Simulation summary

When Fd-3m Si(110) on Pnma Bi2S3(100) is calculated with r2SCAN+rVV10, the W$_{sep}$ is 1.34 J m⁻², the shortest distance across the interface is 2.13 angstrom and the dipole-induced potential shift at the interface is 0.163 eV.
When MgTiO$_3$(0001) covered by Ni$_3$P(101) is calculated with r2SCAN+rVV10 with HSE06 band edges (remark: this method failed a lab check: a barrier's change between two metals on one substrate), the n-type Schottky barrier height is 1.60 eV and the p-type Schottky barrier height is 3.67 eV.
When SrO(100) with a HgCdTe$_2$(100) [zincblende (110)] overlayer is calculated with r2SCAN+rVV10, the W$_{sep}$ is 0.407 J m⁻², the shortest distance across the interface is 2.22 angstrom and the dipole-induced potential shift at the interface is 2.00 eV.
When WSeTe on PdSe2 is calculated with r2SCAN+rVV10 with HSE06 band edges, the conduction band offset ΔE$_c$ (positive if lower in PdSe$_2$) is 0.418 eV.
We ran r2SCAN+rVV10 on Ba$_4$Ta$_2$O$_9$(0001) with a BaF$_2$(110) overlayer and found that its W$_{sep}$ is 0.780 J m⁻², its shortest distance across the interface is 2.53 angstrom and its dipole-induced potential shift at the interface is 0.925 eV.
When P-3m1 Ge2Sb2Te5(0001) on P21/c As2S3(010) is calculated with r2SCAN+rVV10 with HSE06 band edges, the valence band offset ΔE$_v$ (positive if lower in As$_2$S$_3$) is 1.35 eV and the conduction band offset ΔE$_c$ (positive if lower in As$_2$S$_3$) is -1.03 eV.
We ran r2SCAN+rVV10 on Mg$_2$NF(101) with a Cs$_2$PtC$_2$(10$\bar{1}$0) overlayer and found that its W$_{sep}$ is 0.290 J m⁻², its shortest distance across the interface is 2.89 angstrom and its dipole-induced potential shift at the interface is -1.39 eV.
When CaSO$_4$(001) with a HfB$_2$(0001) overlayer is calculated with r2SCAN+rVV10, the shortest distance across the interface is 2.17 angstrom and the dipole-induced potential shift at the interface is 1.81 eV.